Computed values

| compound | space group | case | lab value | method | result |
|---|---|---|---|---|---|
| cotunnite-type CaH2 | Pnma | - | formation enthalpy = -186.2 kJ/mol (298 K) | DFT (r2SCAN) | energy of formation -0.7 eV/atom |
| thortveitite-type calcium pyroarsenate | No. 12 | hole transport | - | r2SCAN + spin-orbit coupling | Seebeck coefficient at 600 K (doping 1e+18 per cm³) 804 μV/K; Seebeck coefficient at 600 K (doping 1e+19 per cm³) 606 μV/K; Seebeck coefficient at 600 K (doping 1e+20 per cm³) 408 μV/K; Seebeck coefficient at 600 K (doping 1e+21 per cm³) 214 μV/K |